| Crystal | Symmetry | System | Theory | Remark | Result |
|---|---|---|---|---|---|
| tetragonal WSi2 | - | (110)-oriented single crystal, current in the (110) plane at 90° to [1-11], completely diffuse boundary scattering at the surfaces | r2SCAN + a Boltzmann size-effect model | not checked against measurements; its bulk resistivity comes from a calculation that missed its lab check | electrical resistivity at T = 295 K for a square cross-section interconnect line with 5 nm width 142 μΩ·cm; electrical resistivity at T = 295 K for a square cross-section interconnect line with 10 nm width 76.1 μΩ·cm; electrical resistivity at T = 295 K for a square cross-section interconnect line with 20 nm width 43.0 μΩ·cm |
| cubic NiSi2 | Fm-3m, cubic | (001)-oriented single crystal, current in the (001) plane at 90° to [110], completely diffuse boundary scattering at the surfaces | r2SCAN + a Boltzmann size-effect model | not checked against measurements; its bulk resistivity comes from a calculation that missed its lab check | electrical resistivity at T = 295 K for a square cross-section interconnect line with 5 nm width 43.3 μΩ·cm; electrical resistivity at T = 295 K for a square cross-section interconnect line with 10 nm width 27.1 μΩ·cm; electrical resistivity at T = 295 K for a square cross-section interconnect line with 20 nm width 19.0 μΩ·cm |
| tetragonal ZrNi2Al5 | I4/mmm, tetragonal | (001)-oriented single crystal, current direction [100], completely diffuse boundary scattering at the surfaces | r2SCAN + a Boltzmann size-effect model | not checked against measurements; its bulk resistivity comes from a calculation that missed its lab check | electrical resistivity at T = 295 K for a square cross-section interconnect line with 5 nm width 34.1 μΩ·cm; electrical resistivity at T = 295 K for a square cross-section interconnect line with 10 nm width 22.6 μΩ·cm; electrical resistivity at T = 295 K for a square cross-section interconnect line with 20 nm width 16.7 μΩ·cm |
| tetragonal Ta3B2 | P4/mbm, tetragonal | (101)-oriented single crystal, current in the (101) plane at 90° to [010], completely diffuse boundary scattering at the surfaces | r2SCAN + a Boltzmann size-effect model | not checked against measurements; its bulk resistivity comes from a calculation that missed its lab check | electrical resistivity at T = 295 K for a square cross-section interconnect line with 5 nm width 44.0 μΩ·cm; electrical resistivity at T = 295 K for a square cross-section interconnect line with 10 nm width 27.1 μΩ·cm; electrical resistivity at T = 295 K for a square cross-section interconnect line with 20 nm width 18.4 μΩ·cm |
| rock-salt LuS | Fm-3m, cubic | single-crystalline, specularity parameter p = 0, average over crystal orientations | r2SCAN + SOC + a Boltzmann size-effect model | not checked against measurements; its bulk resistivity comes from a calculation that missed its lab check; the phonons aren't converged | electrical resistivity at T = 295 K for a square cross-section interconnect line with 5 nm width 46.1 μΩ·cm; electrical resistivity at T = 295 K for a square cross-section interconnect line with 10 nm width 36.3 μΩ·cm; electrical resistivity at T = 295 K for a square cross-section interconnect line with 20 nm width 31.8 μΩ·cm; electrical resistivity at T = 295 K for a square cross-section interconnect line with 50 nm width 29.3 μΩ·cm |
| D022 TaPd3 | - | (110)-oriented single crystal, current in the (110) plane at 90° to [1-11], completely diffuse boundary scattering at the surfaces | r2SCAN + a Boltzmann size-effect model | not checked against measurements; its bulk resistivity comes from a calculation that missed its lab check | electrical resistivity at T = 295 K for a square cross-section interconnect line with 5 nm width 40.3 μΩ·cm; electrical resistivity at T = 295 K for a square cross-section interconnect line with 10 nm width 25.0 μΩ·cm; electrical resistivity at T = 295 K for a square cross-section interconnect line with 20 nm width 17.2 μΩ·cm |
| D011 Al3Ni | - | (111)-oriented single crystal, current direction [10-1], completely diffuse boundary scattering at the surfaces | r2SCAN + a Boltzmann size-effect model | not checked against measurements; its bulk resistivity comes from a calculation that missed its lab check | electrical resistivity at T = 295 K for a square cross-section interconnect line with 5 nm width 51.7 μΩ·cm; electrical resistivity at T = 295 K for a square cross-section interconnect line with 10 nm width 33.1 μΩ·cm; electrical resistivity at T = 295 K for a square cross-section interconnect line with 20 nm width 23.6 μΩ·cm |
| Ti3AlC2 MAX phase | - | single-crystalline, specularity parameter p = 0, average over crystal orientations | RPBE + a Boltzmann size-effect model | not checked against measurements; its bulk resistivity comes from a calculation that missed its lab check | electrical resistivity at T = 295 K for a square cross-section interconnect line with 5 nm width 104 μΩ·cm; electrical resistivity at T = 295 K for a square cross-section interconnect line with 10 nm width 68.0 μΩ·cm; electrical resistivity at T = 295 K for a square cross-section interconnect line with 20 nm width 49.6 μΩ·cm; electrical resistivity at T = 295 K for a square cross-section interconnect line with 50 nm width 38.9 μΩ·cm |